Simulation summary

Within EAM (force field), TiNiCu [I4mm] (remark: doubtful: it relaxed to a cell whose proportions differ from the given one's by over 8%) is found to have a volume of 13.5 Å^3/atom.
W3Cr [Fm-3m] was studied in revTPSS, where its mean density of states in a window of roughly ±0.2 eV centred on E_F equals 0.515 states/eV per atom.
Si2CGe [Fmm2] (-2.4% uniaxial strain along [001], other dimensions held) was studied in SCAN+rVV10, where its mean density of states in a window of roughly ±0.2 eV centred on E_F equals 0.029 states/eV per atom, its strain energy equals 6.407 meV per atom and its uniaxial normal stress (compression negative) equals -5.242 GPa.
Mg2NiCu3 [R-3m] was studied in DFT-HSE06, where its enthalpy of formation equals -0.13 eV per atom.
Cs3YNb2O8 [P-3m1] was studied in DFT-r2SCAN, where its computed band gap E_g equals 4.94 eV.
Zr4Bi3AsSe4 [Cm] was studied in OFR2 (remark: doubtful: it includes the strain energy of another functional's geometry), where its enthalpy of formation equals -0.94 eV per atom.
Within DFT-PBEsol, ordered SrCaMg0.5Cd0.5AsSb [Cm] is found to have an incompressibility of 41 GPa.
Within DFT-r2SCAN, ordered Cd0.2Hg0.8S0.2Te0.8 [Imm2] is found to have a volume of 33.3 Å^3/atom.